DFT results

rhombohedral Ga2AsTe (R-3m, No. 166)
functional: PET-MAD-S 1.6 (machine-learned potential)
elastic stiffness coefficient c44: 36.40 GPa
VRH Poisson's ratio: 0.271
polycrystalline longitudinal elastic wave velocity v_l: 4.125 km s⁻¹
isotropic aggregate V_S: 2.310 km s⁻¹
elastic Debye temperature θ_D: 274.7 K

tetragonal Hf4GaSi (I422, No. 97)
functional: MACE-MPA-0 (machine-learned potential)
elastic stiffness coefficient c44: 90.31 GPa
VRH Poisson's ratio: 0.277
polycrystalline longitudinal elastic wave velocity v_l: 4.456 km s⁻¹
isotropic aggregate V_S: 2.475 km s⁻¹
elastic Debye temperature θ_D: 307.4 K

hexagonal Nb4ZnC2P (P-6m2, No. 187)
functional: MACE-MPA-0 (machine-learned potential)
elastic stiffness coefficient c44: 119.4 GPa
VRH Poisson's ratio: 0.272
polycrystalline longitudinal elastic wave velocity v_l: 6.554 km s⁻¹
isotropic aggregate V_S: 3.669 km s⁻¹
elastic Debye temperature θ_D: 500.4 K

rhombohedral In6GaP7 (R3m, No. 160)
functional: PET-MAD-S 1.6 (machine-learned potential)
elastic stiffness coefficient c44: 27.56 GPa
VRH Poisson's ratio: 0.293
calculated Vickers hardness (empirical relation): 4.766 GPa
polycrystalline longitudinal elastic wave velocity v_l: 4.824 km s⁻¹
isotropic aggregate V_S: 2.608 km s⁻¹
elastic Debye temperature θ_D: 296.6 K

tetragonal TaRhNiMn (I-4m2, No. 119)
functional: MACE-MPA-0 (machine-learned potential)
remark: not the ground state
elastic stiffness coefficient c44: 105.5 GPa
VRH Poisson's ratio: 0.313
polycrystalline longitudinal elastic wave velocity v_l: 4.883 km s⁻¹
isotropic aggregate V_S: 2.548 km s⁻¹
elastic Debye temperature θ_D: 352.4 K

hexagonal PbAgBi (P63mc, No. 186)
functional: PET-OMAD-S (machine-learned potential)
elastic stiffness coefficient c44: 18.54 GPa
VRH Poisson's ratio: 0.397
polycrystalline longitudinal elastic wave velocity v_l: 2.390 km s⁻¹
isotropic aggregate V_S: 0.987 km s⁻¹
elastic Debye temperature θ_D: 110.5 K

trigonal PdAg2I6 (P-31m, No. 162)
functional: WC
elastic stiffness coefficient c44: 6.74 GPa
VRH Poisson's ratio: 0.429
polycrystalline longitudinal elastic wave velocity v_l: 2.915 km s⁻¹
isotropic aggregate V_S: 1.024 km s⁻¹
elastic Debye temperature θ_D: 110.6 K

tetragonal CaCu2P4 (I4/mmm, No. 139)
functional: SevenNet-0 (machine-learned potential)
elastic stiffness coefficient c44: 9.50 GPa
VRH Poisson's ratio: 0.418
polycrystalline longitudinal elastic wave velocity v_l: 4.701 km s⁻¹
isotropic aggregate V_S: 1.766 km s⁻¹
elastic Debye temperature θ_D: 227.0 K